Calculated properties

With DFT (r2SCAN), we obtain for CeRhAs [Pnma] a mean Bader charge (Ce) of 1.56 e, a mean Bader charge (Rh) of -0.73 e and a mean Bader charge (As) of -0.83 e.
Calculations on Fe(SO4)2 [C2/m] with r2SCAN+U+rVV10 yield a mean Bader charge (Fe) of 2.08 e, a mean Bader charge (S) of 4.11 e and a mean Bader charge (O) of -1.29 e.
With DFT (r2SCAN), we obtain for Ce2O2Te [I4/mmm] a mean Bader charge (Ce) of 1.98 e, a mean Bader charge (O) of -1.34 e and a mean Bader charge (Te) of -1.30 e.
With r2SCAN+rVV10, we obtain for K4Pu3ZrSe8 [R-3m] a mean Bader charge (K) of 0.79 e, a mean Bader charge (Pu) of 1.66 e, a mean Bader charge (Zr) of 2.02 e and a mean Bader charge (Se) of -1.27 e.
With r2SCAN+U, we obtain for krausite (KFe(SO4)2·H2O) a mean Bader charge (K) of 0.91 e, a mean Bader charge (Fe) of 2.06 e, a mean Bader charge (H) of 0.65 e, a mean Bader charge (S) of 4.09 e and a mean Bader charge (O) of -1.38 e.
With r2SCAN+U, we obtain for Sr3Sn2MoO9 [C2/m] a mean Bader charge (Sr) of 1.64 e, a mean Bader charge (Sn) of 2.61 e, a mean Bader charge (Mo) of 2.37 e and a mean Bader charge (O) of -1.39 e.
Calculations on Y4C2Te [Cmcm] with DFT (r2SCAN) yield a mean Bader charge (Y) of 1.60 e, a mean Bader charge (C) of -2.35 e and a mean Bader charge (Te) of -1.59 e.
Calculations on Y3RhIr2Zn3 [P-62m] with DFT (r2SCAN) yield a mean Bader charge (Y) of 1.70 e, a mean Bader charge (Rh) of -1.28 e, a mean Bader charge (Ir) of -1.90 e and a mean Bader charge (Zn) of -0.01 e.
With r2SCAN+rVV10, we obtain for C14H12N2O3 [Cc] a mean Bader charge (C) of 0.23 e, a mean Bader charge (H) of 0.12 e, a mean Bader charge (O) of -1.18 e and a mean Bader charge (N) of -0.53 e.
Calculations on La11Co4Ge6 [C2/m] with DFT (r2SCAN) yield a mean Bader charge (La) of 1.24 e, a mean Bader charge (Co) of -0.79 e and a mean Bader charge (Ge) of -1.74 e.
Calculations on CuSO4 [P-1] with r2SCAN+U yield a mean Bader charge (Cu) of 1.34 e, a mean Bader charge (S) of 4.09 e and a mean Bader charge (O) of -1.36 e.
With r2SCAN+rVV10, we obtain for Rb2PuSbTe4 [P2/m] a mean Bader charge (Rb) of 0.77 e, a mean Bader charge (Pu) of 1.61 e, a mean Bader charge (Sb) of 0.75 e and a mean Bader charge (Te) of -0.98 e.
With DFT (r2SCAN), we obtain for Y2Ru2Zn2C [C2/m] a mean Bader charge (Y) of 1.73 e, a mean Bader charge (Ru) of -0.48 e, a mean Bader charge (Zn) of -0.62 e and a mean Bader charge (C) of -1.26 e.
With r2SCAN+U, we obtain for Sr6MnIn(BO3)6 [P-1] a mean Bader charge (Sr) of 1.65 e, a mean Bader charge (Mn) of 1.88 e, a mean Bader charge (In) of 2.03 e, a mean Bader charge (B) of 2.39 e and a mean Bader charge (O) of -1.57 e.
With r2SCAN+rVV10, we obtain for LaMg2Sb2 [P-3m1] a mean Bader charge (La) of 1.46 e, a mean Bader charge (Mg) of 1.55 e and a mean Bader charge (Sb) of -2.28 e.
With DFT (r2SCAN), we obtain for Rh6Zn5As [Immm] a mean Bader charge (Rh) of -0.43 e, a mean Bader charge (Zn) of 0.49 e and a mean Bader charge (As) of 0.17 e.
Calculations on Cu3Mn4ThO12 [Im-3] with r2SCAN+U yield a mean Bader charge (Cu) of 1.20 e, a mean Bader charge (Mn) of 1.92 e, a mean Bader charge (Th) of 2.75 e and a mean Bader charge (O) of -1.17 e.
With DFT (r2SCAN), we obtain for SrSnTeO6 [P-31c] a mean Bader charge (Sr) of 1.72 e, a mean Bader charge (Sn) of 2.57 e, a mean Bader charge (Te) of 3.41 e and a mean Bader charge (O) of -1.28 e.
With r2SCAN+rVV10, we obtain for ZrGeF6 [Cmme] a mean Bader charge (Zr) of 2.91 e, a mean Bader charge (Ge) of 1.61 e and a mean Bader charge (F) of -0.75 e.
With DFT (r2SCAN), we obtain for EuCm3(PO4)4 [Cm] a mean Bader charge (Eu) of 2.20 e, a mean Bader charge (Cm) of 2.27 e, a mean Bader charge (P) of 3.88 e and a mean Bader charge (O) of -1.53 e.
Calculations on NiMoO4 [P2_1/c] with r2SCAN+U yield a mean Bader charge (Ni) of 1.44 e, a mean Bader charge (Mo) of 2.78 e and a mean Bader charge (O) of -1.05 e.
Calculations on Pd8Sb [I4/mmm] with DFT (r2SCAN) yield a mean Bader charge (Pd) of -0.09 e and a mean Bader charge (Sb) of 0.75 e.
Calculations on Rb2Te5 [C2/m] with r2SCAN+rVV10 yield a mean Bader charge (Rb) of 0.79 e and a mean Bader charge (Te) of -0.32 e.
Calculations on Fe5Rh4Pd [P4/mmm] with DFT (r2SCAN) yield a mean Bader charge (Fe) of 0.67 e, a mean Bader charge (Rh) of -0.67 e and a mean Bader charge (Pd) of -0.66 e.